Cu5PdSn2 [I4/mmm] was studied in mBEEF (remark: doubtful: it includes the strain energy of another functional's geometry), where its energy of mixing ΔE_mix (reference states: Pd3Sn and Cu3Sn, both in space group Pm-3m) equals -21.31 meV atom⁻¹. Within AM05+SOC, LiBiOSe [P4/nmm] (-1.5% biaxial strain in the (001) plane) is found to have an energy relative to the unstrained structure of 3.806 meV atom⁻¹ and an average in-plane normal stress (+ tensile, − compressive) of -2.304 GPa.